Computed values

r²SCAN gives Mg3Ni2Cu [Cmmm] (remark: without LO-TO splitting) an ω_max(Γ) of 309 cm⁻¹.

r²SCAN predicts that MgZn3S2Se2 [R3m] has a mean atomic volume of 22 Å3/atom.

Experiment gives GaAs0.5Sb0.5 (alloy, F-43m) a band gap of 0.81 eV. HSE gives ordered GaAs0.5Sb0.5 [Cm] a calculated Eg^dir of 0.788 eV.

vdW-DF2 predicts that HfS2 (hafnium disulfide) [R-3m] (P = 1 GPa) has a calculated Eg^dir of 1.893 eV.

LDA gives CNH6F [R3m] ((0001) biaxial strain, ε = +1%) a mean atomic volume of 8 Å3/atom.

r²SCAN gives CoLaPoO6 [P312] ((0001) biaxial strain, ε = +4.5%) (remark: doubtful) a one-third of the trace of the high-frequency dielectric tensor of 6.801 and a directionally averaged long-wavelength refractive index of 2.608.

SevenNet-0 (machine-learned potential) gives Al2CO (aluminum monoxycarbide) [I-42d] a mean atomic volume of 11 Å3/atom.

optPBE-vdW predicts that MnAl (manganese aluminum) [Pm-3m] ((110) biaxial strain, ε = +0.8%) has a total magnetic moment per atom of 0.9 μB/atom.